Calculated properties

Mo((CH3)3CN)2(N(CH3)2)2 adsorbed on Mo(110) precovered with 3.4 N(CH3)2 per nm² (slab cell with a surface area of 1.75 nm²) was studied in rev-vdW-DF2, where its longest C-C bond length in the adsorbate equals 1.54 Å, its longest Mo-N bond length in the adsorbate equals 1.98 Å and its longest C-N bond length in the adsorbate equals 1.45 Å. BaPb3 in R-3m (r2SCAN structure) was studied in LAK + Boltzmann transport with a constant relaxation time (remark: the same calculation in r2SCAN missed its lab check on Hall coefficients for a constant mean free path; so anisotropic that a polycrystal's value can lie far from the mean), where its initial slope dρ_H/dB of the ordinary Hall resistivity for B ∥ a at 295 K (negative if electron-like) equals 2.07 ×10⁻¹⁰ m³/C, its low-field ordinary R_H (295 K, H ∥ c) equals 1.49 ×10⁻¹⁰ m³/C and its ordinary Hall effect (OHE) coefficient averaged over orientations at 295 K (weak field, negative for electrons) equals 1.88 ×10⁻¹⁰ m³/C. the gas-phase dissociative electron attachment e⁻ + Mo(tBu)Cl5 → MoCl5⁻ + tBu was studied in PBE0-D3(BJ)//ωB97X-D3(BJ) (remark: not checked against measurements; the neutral has a lower form), where its thermochemical threshold at 0 K equals -4.02 eV. Within DFT-r2SCAN, copper on a titanium site at a coherent twin boundary on (111) passing through the cation plane in TiN (titanium nitride) in Fm-3m, cubic is found to have a copper Bader net charge at the nearest site to the fault plane of 0.68 e, a shortest interatomic distance from Cu at the site adjacent to the fault plane (closest site) of 2.234 Å, a Bader charge on Cu in the bulk-like region far from the fault of 0.77 e, a d_NN(Cu) far from the fault of 2.105 Å and a defect relaxation volume away from the fault, in the bulk-like region of 0.4 Å3. Within r²SCAN+rVV10, wurtzite AlN doped with 33.3% Y on the cation sites ((0001) growth plane, -3% biaxial strain, disorder represented by a single quasi-random Al32Y16N48 supercell) (remark: not checked against measurements) is found to have a static dielectric constant in the c-plane, strain-clamped of 10.51 and an ε_33^S (static) of 12.21. A Ta-for-Si substitution (TaSi) in β-silicon nitride (μ_tot(q = -1) = 0 μB, μ_tot(q = -2) = 1 μB) was studied in DFT-HSE06 (remark: the spin is unsure; such values missed their lab check), where its emission bandwidth at 0 K for hole capture by a center of charge -2 equals 0.52 eV. the reaction cyclo[C(CH)CCCCHCH]* → cyclo[C(C)CCCCHCH]* + H* on Ru(10-15) was studied in r²SCAN+rVV10//rev-vdW-DF2 (remark: the same calculation in rev-vdW-DF2 missed its lab check), where its E_a from the adsorbed reactant equals 0.75 eV. A Cl atom (bonded to Al of the surface; Cl-surface Al 2.12 Å) of reacted SiH2Cl2 (split into SiH2 (on O) and 2 × Cl (on Al)) on clean α-Al2O3(0001) slab (at a coverage of 0.73/nm²) was studied in HSE06 ΔSCF on r²SCAN+rVV10 geometries (remark: not checked against measurements; other products may be lower), where its Cl 2p3/2 XPS chemical shift referenced to the Cl atom bonded to Si in the free SiH2Cl2 molecule equals -3.07 eV.